When the Si(111) surface with 2/3 ML Cl and 1/3 ML CN is calculated with DFT-PBEsol, the grafting energy E$_{graft}$ is -0.415 eV per site.

When TlCuBeSe2 (space group Cmme) is calculated with r²SCAN+rVV10, the D$_{calc}$ is 7.13 g/cc, the ΔE vs. competing phases is 38 meV/atom and the cohesive energy E$_{c}$ is 3.68 eV/atom.

We ran DFT-r2SCAN on BaLaNi$_{4}$Pr$_{2}$ (space group P2$_{1}$/m, monoclinic) (no spin) and found that its V/N is 24.4 Å³ per atom.

When the (001) surface of Ir$_{2}$Si$_{2}$Th (space group I4/mmm, tetragonal) is calculated with DFT-r2SCAN, the γ$_{surf}$ is 1.75 J m-2.

When AcAuTl (space group F-43m, cubic) is calculated with DFT-r2SCAN, the magnetic moment per atom is 0.00 μB/atom.

We ran DFT-PBE on the HO–Si(O)–S–Si–NH$_{2}$ surface dimer at −1% strain and found that its strain plus steric repulsion energy is 0.93 eV per dimer and its ionisation energy I is 4.35 eV.

When B$_{2}$CIr$_{2}$Y (space group I4/mmm, tetragonal) is calculated with DFT-r2SCAN, the formation enthalpy is -0.64 eV/atom.

We ran r²SCAN+rVV10 on the (121) surface of AgAlGeSe$_{4}$ (space group I-4, tetragonal) (remark: may be polar) and found that its γ$_{surf}$ is 0.65 J m-2.

When high-pressure δ-vanadia is calculated with r²SCAN+rVV10, the formation enthalpy is -2.48 eV/atom. Experiment gives V2O5 (Pmmn) a formation enthalpy of -1550.2 kJ/mol (298 K).

We ran DFT-r2SCAN on Al$_{7}$Cu$_{2}$Fe (space group P4/mnc, tetragonal) and found that its D$_{calc}$ is 4.29 g/cc, its ΔE vs. competing phases is 9 meV/atom, its cohesive energy E$_{c}$ is 3.97 eV/atom and its N(E$_{F}$) is 0.24 per eV per atom. When it is measured, the density is 4.3 g/cm³ (tetragonal, β(FeCu)).

When interstitial H (H$_{i}$) in BrPSr$_{2}$ (space group R-3m, rhombohedral) is calculated with the study of a defect (r²SCAN+rVV10, against HSE06's band edges), the H⁺ interstitial formation energy at the valence band edge is -0.23 eV and the mid-gap defect formation energy in the most favourable chemical-potential limit is 0.88 eV.

When rock-salt tantalum monocarbide is calculated with r²SCAN+rVV10, the bulk modulus B is 346 GPa, the elastic shear modulus is 236 GPa and the Young's modulus is 576 GPa. Experimentally, TaC (Fm-3m) has a bulk modulus of 283 GPa (rock salt, single crystal, from measured single-crystal elastic constants), a shear modulus of 220 GPa (B1, 300 K) and a Young's modulus of 540 GPa.